{"formula": "AlNb2C MAX phase", "sg": "P6_3/mmc", "xc": "HSE06 hybrid DFT", "remark": "without LO-TO splitting", "top zone-centre optical mode [1/cm]": 661}
{"formula": "Sn2PtTe6", "sg": "P-3m1", "xc": "r2SCAN+rVV10", "remark": "without LO-TO splitting", "top zone-centre optical mode [1/cm]": 188}
{"formula": "Mg3BN3", "sg": "P4/mmm", "case": "+2% uniaxial strain along [001]", "xc": "PET-OMAD-S (machine-learned potential)", "remark": "without LO-TO splitting", "top zone-centre optical mode [1/cm]": 1721}
{"formula": "In2AgNi2Pd", "sg": "Cmmm", "xc": "HSE03", "remark": "without LO-TO splitting", "top zone-centre optical mode [1/cm]": 238}
{"formula": "AuMoV2", "sg": "P4/mmm", "xc": "HSE06 hybrid DFT", "remark": "without LO-TO splitting", "top zone-centre optical mode [1/cm]": 295}
{"formula": "In2Ga2N3As", "sg": "P3m1", "xc": "DFT (PBEsol)", "remark": "without LO-TO splitting", "top zone-centre optical mode [1/cm]": 616}
{"formula": "CdAg2SiSe4", "sg": "I-42m", "case": "+1% uniaxial strain along [001], other dimensions held", "xc": "r2SCAN meta-GGA", "remark": "without LO-TO splitting", "top zone-centre optical mode [1/cm]": 404}
{"formula": "Ir7Fe", "sg": "Fm-3m", "xc": "SevenNet-l3i5 (machine-learned potential)", "remark": "not the ground state; without LO-TO splitting", "top zone-centre optical mode [1/cm]": 186}
{"formula": "Ga2Cu2SSe3", "sg": "C2", "xc": "DFT (PBEsol)", "remark": "without LO-TO splitting", "top zone-centre optical mode [1/cm]": 322}
{"formula": "PtI2Br2", "sg": "P2/m", "xc": "HSE06+D3(BJ)", "remark": "without LO-TO splitting", "top zone-centre optical mode [1/cm]": 228}
{"formula": "Mo3S3Se2Te", "sg": "P3m1", "case": "+1.6% uniaxial strain along [1-100]", "xc": "BEEF-vdW", "remark": "without LO-TO splitting", "top zone-centre optical mode [1/cm]": 430}
{"formula": "HgAg2GeS2Te2", "sg": "C2", "xc": "r2SCAN meta-GGA", "remark": "without LO-TO splitting", "top zone-centre optical mode [1/cm]": 356}
{"formula": "PtNi2Cu3", "sg": "P-6m2", "xc": "MACE-MPA-0 (machine-learned potential)", "remark": "without LO-TO splitting", "top zone-centre optical mode [1/cm]": 249}
{"formula": "Sr2BaSb2", "sg": "P-3m1", "xc": "DFT-LDA", "remark": "without LO-TO splitting", "top zone-centre optical mode [1/cm]": 131}
{"formula": "SnAl6ZnN8", "sg": "P-42m", "xc": "DFT (PBEsol)", "remark": "without LO-TO splitting", "top zone-centre optical mode [1/cm]": 771}
{"formula": "Pb8S3SeTe4", "sg": "R-3m", "xc": "PET-OMat-S (machine-learned potential)", "remark": "without LO-TO splitting", "top zone-centre optical mode [1/cm]": 148}
{"formula": "Be5STe4", "sg": "R3m", "case": "+2% biaxial strain in the (10-10) plane, other dimensions held", "xc": "SevenNet-l3i5 (machine-learned potential)", "remark": "without LO-TO splitting", "top zone-centre optical mode [1/cm]": 501}
{"formula": "CrB-type YGe", "sg": "Cmcm", "case": "-1.2% uniaxial strain along [100]", "xc": "HSE06 hybrid DFT", "remark": "without LO-TO splitting", "top zone-centre optical mode [1/cm]": 213}
{"formula": "ZnV3", "sg": "P4/mmm", "xc": "DFT (PBEsol)", "remark": "without LO-TO splitting", "top zone-centre optical mode [1/cm]": 309}
{"formula": "Pt2MoZr3Si3", "sg": "Amm2", "xc": "PET-OMat-S (machine-learned potential)", "remark": "without LO-TO splitting", "top zone-centre optical mode [1/cm]": 366}
{"formula": "ZnHfN2", "sg": "I-42d", "xc": "DFT (PBEsol)", "remark": "doubtful: two programs disagree under PBEsol; without LO-TO splitting", "top zone-centre optical mode [1/cm]": 742}
{"formula": "ScK2H5", "sg": "P4/mmm", "xc": "SevenNet-0 (machine-learned potential)", "remark": "without LO-TO splitting", "top zone-centre optical mode [1/cm]": 1509}
{"formula": "ZnMg2C3N6", "sg": "C2/m", "case": "at 8 GPa", "xc": "DFT (PBEsol)", "remark": "without LO-TO splitting", "top zone-centre optical mode [1/cm]": 2147}
{"formula": "ScRbPH", "sg": "P6_3mc", "xc": "DFT (PBEsol)", "remark": "without LO-TO splitting", "top zone-centre optical mode [1/cm]": 1357}